Computed values

Formula	Symmetry	Theory	Result
rhombohedral Ge1 O12 Rb2 Te3	R3̄m	r²SCAN	mean Bader charge (Rb) 0.91 e; mean Bader charge (Ge) 2.63 e; mean Bader charge (Te) 3.51 e; mean Bader charge (O) -1.25 e
rhombohedral Na₄BaP₂ (sodium barium phosphide)	R3̄m	r2SCAN+rVV10	mean Bader charge (Na) 0.77 e; mean Bader charge (Ba) 1.29 e; mean Bader charge (P) -2.18 e
tetragonal intermetallic ZrRhPdGa	I4̄m2	r²SCAN	mean Bader charge (Zr) 1.67 e; mean Bader charge (Rh) -0.95 e; mean Bader charge (Pd) -0.80 e; mean Bader charge (Ga) 0.08 e
rhombohedral C₆H₁₈B₃Cl₆N₃Si₃	R3c	r2SCAN+rVV10	mean Bader charge (N) -1.91 e; mean Bader charge (H) 0.11 e; mean Bader charge (Si) 2.93 e; mean Bader charge (B) 2.21 e; mean Bader charge (C) -1.16 e; mean Bader charge (Cl) -0.79 e